Q: What does r²SCAN+rVV10 give for the removal of one surface atom as RuBr4(g) on Br-covered Ru(10$\bar{1}$0) at a coverage of 13.1 Br atoms/nm², starting from the clean surface (0.92 nm² cell) (remark: not checked against measurements; a rebuilt layer, which a real surface needn't reach; an upper bound; r2SCAN+rVV10's magnetism here may be an artefact)?
A: The E$_{removal}$ (easiest site found, any ligands from the surface) is 0.43 eV.